{"formula": "slab model of the orthorhombic Pca21 ZrO2 (001) surface (free-standing, 6 cation layers)", "case": "27 Å² surface cell with NH occupying 2 of the O sites on each side, polar along [001], faces identified by polarization as cut", "xc": "r2SCAN+rVV10", "remark": "not checked against measurements; the film left that phase as it relaxed, and what it became depends on the search", "slab excess energy over the bulk crystal and isolated NH3 and H2O at 0 K, divided by the combined area of both faces [J m⁻²]": 3.120, "E_rel w.r.t. bulk monoclinic P21/c, NH3(g) and H2O(g) at 0 K [meV per cation]": 901.1}
{"formula": "slab model of the orthorhombic Pca21 HfO2 (001) surface (free-standing, 6 cation layers)", "case": "26 Å² surface cell with NH occupying 2 of the O sites on each side, polar along [001], faces identified by polarization as cut", "xc": "one-shot HSE06 on r2SCAN+rVV10 orbitals and geometries", "remark": "not checked against measurements; the film left that phase as it relaxed, and what it became depends on the search", "slab excess energy over the bulk crystal and isolated NH3 and H2O at 0 K, divided by the combined area of both faces [J m⁻²]": 2.598, "E_rel w.r.t. bulk monoclinic P21/c, NH3(g) and H2O(g) at 0 K [meV per cation]": 780.0}
{"formula": "slab model of the orthorhombic Pca21 Hf0.5Zr0.5O2 (100) surface (free-standing, 2 cation layers)", "case": "polarization axis c, Hf/Zr/Hf/Zr plane sequence, bare slab, positive and negative faces refer to the as-cut polarization", "xc": "HSE06 on r2SCAN+rVV10 geometries", "remark": "not checked against measurements; the film left that phase as it relaxed, and what it became depends on the search", "slab energy in excess of the bulk crystal divided by the total area of both surfaces [J m⁻²]": 1.251, "energy measured from that of the bulk P21/c monoclinic structure [meV per cation]": 1062.4, "vacuum level (VL) offset of the +P face with respect to the −P face [eV]": 0.00}
{"formula": "6-cation-layer free-standing (0001) slab of hexagonal wurtzite AlN (P63mc)", "case": "(2×2) cell, Cl⁻(ads) on the + face, H⁺(ads) on the − face, 4 of each per 33 Å²", "xc": "r2SCAN on r2SCAN+rVV10 geometries", "remark": "not checked against measurements; unsure, as the film's gap is nearly or fully closed in r2SCAN+rVV10; includes the effect of the field from its faces' net charge", "surface excess energy per unit area relative to the parent crystal and gaseous HCl at 0 K, averaged over both sides [J m⁻²]": 0.561, "E − E(bulk P63mc wurtzite + free HCl) at 0 K [meV per cation]": 97.3, "adsorption energy ΔE_ads of HCl on the bare slab, normalized per pair of surface charges added (negative if stabilizing) [eV]": -3.401}